DFT results

DD-PBE0 on HSE06 geometries gives a vacancy–boron defect pair (V_N–B_Al) in aluminium nitride (charge 0, spin 1/2, about Cs symmetry, nucleus: N with 1 B at 1.60 Å and 3 Al at 1.90 to 1.94 Å, 1.6 Å from the atom with the most spin) a ¹⁴N isotropic hyperfine coupling constant of 14.1 MHz, a ¹⁴N dipolar HFCC A_dip (A∥ = A_iso + 2A_dip) of 1.81 MHz, a quadrupolar coupling constant C_Q for nitrogen-14 of 1.35 MHz and a ∫(ρ↑ − ρ↓) dV over the atom's Voronoi cell of 0.045 electrons. PBEsol on HSE06 geometries predicts that a beryllium–arsenic defect pair (Be_Ga–As_N) in gallium mononitride (charge 0, spin 1/2, about Cs symmetry, nucleus: N with 1 Be at 1.73 Å and 3 Ga at 1.94 to 1.98 Å, 3.02 Å from the atom with the most spin) has a ¹⁴N isotropic hyperfine coupling constant of 8.21 MHz, a ¹⁴N dipolar HFCC A_dip (A∥ = A_iso + 2A_dip) of 3.62 MHz and a ∫(ρ↑ − ρ↓) dV over the atom's Voronoi cell of 0.072 electrons. PBEsol on HSE06 geometries predicts that a silicon–carbon defect pair (Si_B–C_N) in h-boron nitride (at the measured lattice, charge +1, spin 1/2, about Cs symmetry, nucleus: N with 3 B at 1.43 to 1.46 Å, 3.21 Å from the atom with the most spin, mean of 2 alike) has a ¹⁴N isotropic hyperfine coupling constant of 1.36 MHz, a ¹⁴N dipolar HFCC A_dip (A∥ = A_iso + 2A_dip) of 0.96 MHz, a quadrupolar coupling constant C_Q for nitrogen-14 of -0.17 MHz and a ∫(ρ↑ − ρ↓) dV over the atom's Voronoi cell of 0.017 electrons. HSE06 hybrid DFT gives C on Si's site next to Ti on Si's site in β-Si3N4 in P63/m (charge -1, spin 1/2, about Cs symmetry, nucleus: N with 2 Si at 1.67 to 1.68 Å and 1 Ti at 1.93 Å, 1.93 Å from the atom with the most spin, mean of 2 alike) a ¹⁴N isotropic hyperfine coupling constant of -3.78 MHz, a ¹⁴N dipolar HFCC A_dip (A∥ = A_iso + 2A_dip) of -0.53 MHz, a quadrupolar coupling constant C_Q for nitrogen-14 of 1.37 MHz, a quadrupolar asymmetry parameter η_Q of 0.15, a ∫(ρ↑ − ρ↓) dV over the atom's Voronoi cell of 0.006 electrons and a net s-electron spin within the atom's projector augmented-wave sphere of -0.001 electrons.